DFT results

At the HSE06 with spin–orbit coupling level, an AlAs1−xPx (x = 0.375)/Ge heterostructure grown on Ge(110) shows a valence-band offset (AlAs0.625P0.375 minus Ge) of -1.38 eV, a calculated Eg(AlAs0.625P0.375) of 1.99 eV and a calculated Eg(Ge) of 0.716 eV.
At the r2SCAN+rVV10 level, Cu (110) on top of AlN (11-20) shows a minimum interfacial distance of 2.00 Å and an interfacial dipole energy of 0.354 eV.
According to r2SCAN meta-GGA, a-AlLuO3 on a GaN substrate (remark: a learned potential made the glass) has a mass density of the insulator of 6.54 g cm⁻³ and an insulator ε∞ of 3.22.
According to r2SCAN+rVV10 with HSE06 band edges, PrOI (001) covered by SrF2 (111) (remark: 4f levels left out) has a valence-band offset (SrF2 minus PrOI) of -2.68 eV and a conduction-band offset (SrF2 minus PrOI) of 2.07 eV.
According to r2SCAN+rVV10 with HSE06 band edges, Cu2WS4 (001) covered by SiS2 (010) has a valence-band offset (SiS2 minus Cu2WS4) of -0.524 eV and a conduction-band offset (SiS2 minus Cu2WS4) of 1.05 eV.
At the r2SCAN+rVV10 with HSE06 band edges level, P-3m1 MgBr2(0001) on P-4m2 HgCdTe2(112) [zincblende (110)], fit 3 shows a valence-band offset (MgBr2 minus HgCdTe2) of -2.73 eV and a conduction-band offset (MgBr2 minus HgCdTe2) of 2.30 eV.
According to r2SCAN+rVV10 with HSE06 band edges, Sc(0001) on LaScO3(100) (orthorhombic perovskite structure) has a Schottky barrier to the conduction band of 1.08 eV.
According to r2SCAN+rVV10, PbClF (001) on top of SnSe (010) (Cmcm) has a work of separation of 0.303 J/m2, a minimum interfacial distance of 3.45 Å and an interfacial dipole energy of -0.134 eV.
At the r2SCAN meta-GGA level, SiO2/HfO2 (amorphous, dipole layer: Rb oxide) (remark: a learned potential made the glass) shows an increase in total thickness (Δd) of 2.87 Å and a (E − E_crystalline oxide) per cation of -1.72 eV.
At the r2SCAN with hybrid band edges level, a-Ta0.5Tb0.5O1.71N0.19 on a 4H-SiC substrate (remark: a learned potential made the glass; this method failed a lab check: barrier for electrons; 4f levels left out) shows an electron tunneling barrier of 0.176 eV.
At the r2SCAN+rVV10 with HSE06 band edges level, Ti3Se4 (10-10) on a BeS (110) substrate (remark: this method failed a lab check: a barrier's change between two metals on one substrate) shows a Schottky barrier to the conduction band of 0.892 eV and a Schottky barrier to the valence band of 3.19 eV.
At the r2SCAN+rVV10 level, LiCl (100) on top of RbLaO2 (10-14) shows a work of separation of 0.345 J/m2, a minimum interfacial distance of 1.80 Å and an interfacial dipole energy of 0.564 eV.
According to r2SCAN+rVV10, LuPS4 (2L) has an out-of-plane interlayer stiffness of 38.4 GPa/nm, a ks of 14.0 GPa/nm and an interlayer gap d_gap (nucleus to nucleus) of 1.72 Å.
According to r2SCAN meta-GGA, a V3Si/ZnSe (110) Schottky junction has an interfacial energy per unit area (γ_int) of 0.950 J/m2.
According to r2SCAN meta-GGA, Pb on Ge(110) has an interfacial energy per unit area (γ_int) of 0.650 J/m2.
At the r2SCAN+rVV10 level, Fm-3m CaF2(111) on P21/m TiS3(10-1) shows a work of separation of 0.338 J/m2, a minimum interfacial distance of 2.14 Å and an interfacial dipole energy of -0.531 eV.
According to r2SCAN+rVV10, Li2S (111) on top of PbI2 (0001) [4H polytype] has a work of separation of 0.194 J/m2, a minimum interfacial distance of 3.05 Å and an interfacial dipole energy of -0.0574 eV.
At the r2SCAN+rVV10 level, YB4 (100) on top of MnPt (110) shows a work of separation of 3.17 J/m2, a minimum interfacial distance of 2.12 Å and a contact potential difference V_CPD of -0.771 eV.
According to r2SCAN+rVV10 with HSE06 band edges, FeAs2 (010) covered by AlN (11-20), coincidence cell 3 has a valence-band offset (AlN minus FeAs2) of -1.68 eV and a conduction-band offset (AlN minus FeAs2) of 2.64 eV.
At the r2SCAN+rVV10 level, R-3m PtCoO2(0001) on I4/mmm TiAl3(112) shows a work of separation of 6.82 J/m2, a minimum interfacial distance of 2.52 Å and a contact potential difference V_CPD of 1.02 eV.
Experiment gives Mo on GaP a Schottky barrier for electrons of 1.13 eV (300 K, n-type, chemically etched surface). At the r2SCAN with HSE06 band edges level, a Mo/GaP (110) Schottky junction (remark: this method failed a lab check: a barrier's change between two contacts on one III–V crystal; this method failed a lab check: a barrier's change between two nitrides or other such compounds on Si or Ge) shows a Schottky barrier to the conduction band of 0.955 eV and a Schottky barrier to the valence band of 1.28 eV.
At the r2SCAN+rVV10 with HSE06 band edges level, La2Zr2O7 (110) covered by RbDyO2 (10-14) (remark: 4f levels left out) shows a valence-band offset (RbDyO2 minus La2Zr2O7) of 0.888 eV and a conduction-band offset (RbDyO2 minus La2Zr2O7) of 0.378 eV.
At the r2SCAN+rVV10 level, Pd2B (010) on top of SnO2 (100) (remark: this method failed a lab check: work of separation) shows a work of separation of 2.73 J/m2.
According to r2SCAN+rVV10 with HSE06 band edges, I41/amd TiO2(101) on Ama2 Sr2SnS4(010), fit 2 has a valence-band offset (TiO2 minus Sr2SnS4) of -1.77 eV and a conduction-band offset (TiO2 minus Sr2SnS4) of -1.76 eV.
According to r2SCAN+rVV10 with HSE06 band edges, Pm-3n V3Sn(100) on Fm-3m NaH(100) (remark: this method failed a lab check: a barrier's change between two metals on one substrate) has a Schottky barrier to the conduction band of 1.94 eV and a Schottky barrier to the valence band of 2.96 eV.
At the r2SCAN meta-GGA level, Nb2Be (I4/mcm) shows a total magnetic moment per atom of 0.00 μB per atom.
At the r2SCAN+rVV10 level, YTe3 (2L) (remark: this method failed a lab check: work of separation) shows a work of separation of 0.375 J/m2.
According to r2SCAN+rVV10, MgBr2 (0001) on top of CdZnTe2 (100) [zincblende (110)] has a work of separation of 0.157 J/m2, a minimum interfacial distance of 3.78 Å and an interfacial dipole energy of -0.128 eV.
At the r2SCAN+rVV10 with HSE06 band edges level, a Sb (0001)/Ta2O5 (111) stack shows a Schottky barrier to the conduction band of 1.47 eV.
At the HSE06 with spin–orbit coupling level, Ge0.875Sn0.125/Si0.25Ge0.75 on Si0.5Ge0.5(001) shows a conduction-band offset (Si0.25Ge0.75 minus Ge0.875Sn0.125) of 0.0396 eV, a valence-band offset (Ge0.875Sn0.125 minus Si0.25Ge0.75) of 0.515 eV and a calculated Eg(Si0.25Ge0.75) of 0.848 eV.
At the r2SCAN+rVV10 level, CdCl2 (0001) on top of RbYS2 (11-20) shows a work of separation of 0.215 J/m2, a minimum interfacial distance of 3.14 Å and an interfacial dipole energy of 0.0364 eV.
According to r2SCAN+rVV10, Li2S (111) on top of SrAl4O7 (100) has a work of separation of 0.841 J/m2, a minimum interfacial distance of 1.81 Å and an interfacial dipole energy of 0.714 eV.